Calculated properties

the Ru(10-11)-mediated fragmentation of Al(CH3)* into Al* and CH3* was studied in rev-vdW-DF2, where its Al-C distance in the transition state (breaking bond) equals 2.57 Å, its magnitude of the transition state's imaginary frequency (rigid slab) equals 174 cm-1, its net Bader charge on the adsorbate in the transition state equals 0.99 e and its zero-point correction to the forward barrier equals -0.03 eV. the decomposition of CH2CH* to C2H2* and H* on the Sc/Si-terminated (010) surface of ScSi indexed with c < a < b was studied in harmonic transition-state theory on r2SCAN+rVV10//rev-vdW-DF2 (remark: the same calculation in rev-vdW-DF2 missed its lab check on barriers), where its log10 of the forward rate constant in s⁻¹ (200 °C) equals 0.7, its log10 of the forward rate constant in s⁻¹ (300 °C) equals 2.6 and its log10 of the forward rate constant in s⁻¹ (400 °C) equals 4.0. Within rev-vdW-DF2, the cross-layer V_Se–F_Se complex in freestanding single-layer 2H-WSe2 is found to have a most stable charge with Fermi level in mid gap of 0.00 e. tetragonal (P42/nmc) HfO2 with Gd on 12.5% of the cation sites and compensating vacancies on 3.12% of the O sites (clamped to the polar phase's (111) plane at +2% biaxial strain, in its own lowest orientation, one quasi-random Hf28Gd4O62 cell) was studied in r2SCAN+rVV10 (remark: this method missed its lab check; the tetragonal cell is distorted, and is tetragonal only on average), where its mean static permittivity (at fixed strain) equals 32.4, its static permittivity normal to the film (at fixed strain, with its fourfold axis at about 55° to the film's normal) equals 25.3, its lowest principal static permittivity (at fixed strain) equals 24.4, its middle principal static permittivity (at fixed strain) equals 31.5 and its highest principal static permittivity (at fixed strain) equals 41.3.